{"formula": "Mn2CoGe", "sg": "Imm2", "case": "(112) surface", "xc": "RPBE", "remark": "relaxed again into space group I-4m2", "DFT (RPBE) adsorption energy for O* [eV]": -0.558}
{"formula": "AsTeSe2", "sg": "P1", "xc": "r2SCAN+rVV10", "E_f [eV/atom]": -0.03}
{"formula": "ordered Hf0.75Ti0.25C", "sg": "Pm-3m", "xc": "r²SCAN", "cell volume per atom [Å^3/atom]": 12.0}
{"formula": "Bi3Ge6MoO18", "sg": "P3", "xc": "r²SCAN", "density [g/cm3]": 5.89, "energy relative to the most stable decomposition products [meV per atom]": 113, "cohesive energy [eV/atom]": 4.72}
{"formula": "Zr2TiN", "sg": "Immm", "case": "(105) surface", "xc": "GGA-PBEsol", "WF [eV]": 3.20}
{"formula": "Ti5Si4", "sg": "Pnma", "xc": "r2SCAN, from the Fermi surface", "mean intraband plasma frequency [eV]": 1.91}
{"formula": "ZrAl3-type Pd3In", "sg": "I4/mmm", "case": "(114) surface", "xc": "r²SCAN", "γ_surf [J/m²]": 1.32}
{"formula": "Sc2GeTe", "sg": "R-3m", "xc": "r²SCAN", "bulk elastic modulus [GPa]": 72}